First-principles data

- baddeleyite-type hafnia, F_O–S_O pair, charge 0, spin 1/2, on the O site with 3 Hf at a mean 2.08 Å and the O site with 3 Hf at a mean 2.08 Å, about C1 symmetry, nucleus: Hf with 7 O at 2.04 to 2.27 Å, 5.61 Å from the atom with the most spin: r2SCAN on HSE06 geometries (remark: hardly checked against measurements for such a metal; this charge is never the stable one; the orbital term is left out, and may be large; the isotropic part lacks core polarization) isotropic ¹⁷⁷Hf hyperfine coupling a 9.85 MHz, axial ¹⁷⁷Hf hyperfine coupling b (A∥ = a + 2b) -0.28 MHz